Calculated properties

Crystal & Symmetry & Case & Method & Remark & Result & experimental value \\
\hline
InGaAlN$_{3}$ & Cm, #8 & - & PBE+D3 & doubtful & m$_{h}$* (harmonic average over directions) 0.470 m_0 & - \\
ordered Bi$_{2}$Se$_{0.75}$S$_{0.25}$ & P3m1, #156 & - & GFN1-xTB (tight binding) & doubtful: it relaxed to a cell whose proportions differ from the given one's by over 8% & lowest optical-branch frequency at the BZ center (negative for an imaginary mode) 29.55 cm-1 & - \\
ordered InSe$_{0.75}$S$_{0.25}$ & - & two-dimensional (2D) nanosheet, biaxially strained in plane by +2.4% & PW91 & doubtful & ionization potential (IP) 5.9 eV & - \\
orthorhombic Ti$_{3}$Sn & - & - & LAK & - & N(E) within ~0.2 eV of E$_{F}$ 0.819 states/eV per atom & - \\
Sc$_{6}$Se$_{2}$Te$_{7}$ & C2/m, #12 & - & r2SCAN+D3(BJ) & - & atomic volume 29 Å³/atom & - \\
MnAu$_{3}$B$_{2}$C$_{2}$ & P$\bar{6}$m2, #187 & - & DFT (LDA) & - & N(E) within ~0.2 eV of E$_{F}$ 0.498 states/eV per atom & - \\
HfZr$_{2}$CN$_{2}$ & C2, #5 & uniaxial strain ε = +3.6% along [010] & DFT (LDA) & - & N(E) within ~0.4 eV of E$_{F}$ 0.278 states/eV per atom & - \\
zinc-blende AlP & - & +3% [001] uniaxial strain, lateral dimensions fixed & HSE06@PBE & - & calculated energy gap 2.2 eV & unstrained AlP (cubic, F-43m): band gap = 2.4 eV (298 K) \\